crystal; case; functional; remark; result
gas-phase dissociative electron attachment e⁻ + Si(NH2)(NMe2)3 → Si(NH2)(NMe2)2⁻ + NMe2; -; r2SCAN-D4//ωB97X-D3(BJ); not checked against measurements; thermochemical reaction threshold ΔE(0 K) 3.03 eV
amorphous InGaZnO4 (a-InGaZnO4); "O atom (bonded to 2 Ga and 2 Zn; 3.72 Å from the defect) at interstitial H (charge -1; as H on metal; nearest metals In at 1.9 Å, Ga at 2.0 Å, Zn at 2.6 Å, Ga at 3.1 Å and Zn at 3.4 Å)"; r2SCAN meta-GGA; "such values missed their lab check; a learned potential made the glass; usually not the lowest form at this charge"; "¹⁷O quadrupole coupling C_Q (eQV_zz/h) -2.74 MHz; EFG asymmetry parameter η 0.75"
polar orthorhombic (Pca21) HfO2 with Sr on 3.12% of the cation sites and compensating vacancies on 1.56% of the O sites; (111) film at -3% biaxial strain, one quasi-random Hf31SrO63 cell; r2SCAN meta-GGA; not checked against measurements; "unit-cell parameter a 5.191 Å; b-axis length 4.983 Å; lattice constant c 5.035 Å"
AlHI2(ads) → AlI2(ads) + H(ads) on IrAl(110) with mixed Al/Ir termination; -; rev-vdW-DF2; "this method puts whole depositions too far uphill; a bond is so stretched that an adsorbate may be little more than its pieces"; reaction energy E_rxn, non-interacting separate adsorbates -0.10 eV
clean Si(001)-(2×1) with a single subsurface As dopant atom just under the site; reaction BH3(g) → BH2* + H* (dissociative adsorption) at the two atoms of one dimer (bare Si and bare Si), 2.36 nm² cell; r2SCAN+rVV10; -; "B-Si bond length of the newly formed bond in the product 1.95 Å; H-Si bond length of the newly formed bond in the product 1.50 Å"
amorphous In2O3 (a-In2O3); "O atom (bonded to 4 In; 3.25 Å from the defect) at an O vacancy holding two H (charge +2; as one H on metal and a hydroxyl; the missing O was bonded to 4 In; nearest metals In at 2.0 Å, In at 2.1 Å, In at 2.7 Å, In at 2.8 Å and In at 3.8 Å)"; r2SCAN meta-GGA; "such values missed their lab check; a learned potential made the glass"; "¹⁷O quadrupole coupling C_Q (eQV_zz/h) 2.32 MHz; EFG asymmetry parameter η 0.83"
subsurface interstitial O under the Al/Rh-terminated RhAl(110) surface; the most weakly bound atom of an adsorbed layer of 10.6 O atoms/nm² (8 per cell), with the others left on the surface, most stable site up to 2.15 Å deep; rev-vdW-DF2; "this method missed its lab check on pure metals; the layer reconstructs the surface, and other reconstructions may be lower; a whole plane shifted sideways, so it may depend on the slab's size; metastable, as a structure with another adatom moved lies lower"; energy relative to the adsorbed state O* 1.42 eV
Si–H bond-breaking reaction of the model silicon cluster SiH(SiH3)2-H with water in the aqueous phase; no further explicit waters, etchant at 1 mol/L, direct path with no adduct; ωB97M-V/C-PCM//B3LYP-D4; this method missed its lab check; "Gibbs free energy of the reactant complex relative to the separated reactants at 25 °C 14.9 kJ/mol; free energy change at 25 °C from the separate reactants to the transition state for Si-O bond making, Si-H bond breaking and H transfer 177.8 kJ/mol; G(product complex) − G(separated reactants) at 25 °C -32.6 kJ/mol"
neutral H atom interacting with a neutral B atom in vacuum; lowest electronic state found, relative to the separate atoms; scalar-relativistic LDA; not checked against measurements; "interaction potential at an internuclear distance of 0.25 Å 111.9 eV; interaction potential at an internuclear distance of 0.3 Å 79.94 eV; interaction potential at an internuclear distance of 0.35 Å 58.09 eV; interaction potential at an internuclear distance of 0.4 Å 42.44 eV; interaction potential at an internuclear distance of 0.45 Å 30.92 eV; interaction potential at an internuclear distance of 0.5 Å 22.32 eV"
InP(100)-(2×2), ending in P dimers with one H each; etch step *In + *PH + HF(g) + H2O(g) → *In-F + *PH-H + H2O(g) (HF splitting its H-F bond over In and PH, with H2O as the proton's relay), 1.39 nm² cell; r2SCAN+rVV10; -; "zero-point energy correction to the activation barrier, relative to the adsorbed state -0.11 eV; ZPE correction to ETS (referenced to separated reactants) 0.05 eV; zero-point contribution to E_coads of both molecules before reaction 0.15 eV; change in zero-point energy from the separated reactants to the separated products 0.01 eV"
the gas-phase reaction SiH3(NSi2H6) + HF → SiH3F + disilazane; NSi2H6: disilylamido; PBE0-D3(BJ); not checked against measurements; "enthalpy change of the reaction at 298 K -59.0 kJ/mol; reaction entropy change at 298 K, 1 bar 19 J/(mol K)"
m-ZrO2(-111) hydroxylated with 4.5 bridging OH nm⁻²; "reaction O-H* + MoCl5 → O-MoCl4* + HCl at a full inhibitor layer of bis(dimethylamino)dimethylsilane (bound by SiMe2(NMe2)2 + H* → SiC4H12N* + C2H7N; 2.3 per nm²), less one molecule per cell,, 1.33 nm² cell, gas at 10 Pa"; transition-state theory on HSE06-D3(BJ)//r2SCAN+rVV10; "not checked against measurements; with estimated vibrations"; "Ea(from adsorbed state, 400 °C) in the Arrhenius rate law 1.95 eV; log10 of the rate constant from the adsorbed state in s⁻¹ at 400 °C -1.0; log10 kr (reverse reaction, kr in s⁻¹) at 400 °C 2.7; log10 of the reaction probability per surface collision at 400 °C 0.0"